[r2SCAN+rVV10] K5BaH2 (P-3m1, trigonal): net moment = 0.03 μB per atom
[r2SCAN+rVV10] CdIBr (C2/m, monoclinic): net moment = 0.00 μB per atom
[PBEsol] Cu2Zr5Te12 (P-3m1, trigonal): net moment = 0.00 μB per atom
[rev-vdW-DF2] YSiBr (P-3m1, trigonal): net moment = 0.00 μB per atom
[PBEsol] YNi2Zn3 (P6/mmm, hexagonal): net moment = 0.00 μB per atom
[HSE06] AlPO4 (I-4, tetragonal): net moment = 0.00 μB per atom
[HSE06] chalcopyrite AgGaS2: net moment = 0.00 μB per atom
[r²SCAN] Mn2NH (P4/mmm, tetragonal): net moment = 0.05 μB per atom
[r²SCAN] Ca2Sn3O8 (C2/m, monoclinic): net moment = 0.00 μB per atom
[r²SCAN] TiSnF6 (Fm-3m, cubic): net moment = 0.00 μB per atom
[r²SCAN] ScOsB2 (Pnma, orthorhombic): net moment = 0.00 μB per atom
[r2SCAN+rVV10] NaInTeSe (Fmmm, orthorhombic): net moment = 0.00 μB per atom
[rev-vdW-DF2] AlSbI (P-3m1, trigonal): net moment = 0.00 μB per atom
[HSE06] Li3AuSe2 (Ibam): net moment = 0.00 μB per atom
[r²SCAN] Nb3Re (P4/mmm, tetragonal): net moment = 0.00 μB per atom
[r²SCAN] KSb3O5 (P21/c): net moment = 0.00 μB per atom
[r²SCAN] Lu2ZrF10 (P21, monoclinic): net moment = 0.00 μB per atom
[r²SCAN] TaRuSi (Pnma, orthorhombic): net moment = 0.00 μB per atom
[r2SCAN+rVV10] Rb2Au3 (Immm, orthorhombic): net moment = 0.00 μB per atom
[r²SCAN] Li2SeO4·H2O (P21, monoclinic): net moment = 0.00 μB per atom
[r2SCAN+rVV10] KSrP (P63/mmc, hexagonal): net moment = 0.00 μB per atom
[PBE] K2ZnSb4 (I-42d, tetragonal): net moment = 0.00 μB per atom
[r²SCAN] La2MgZrO6 (R-3, rhombohedral): net moment = 0.00 μB per atom
[r2SCAN+rVV10] petzite Ag3AuTe2: net moment = 0.00 μB per atom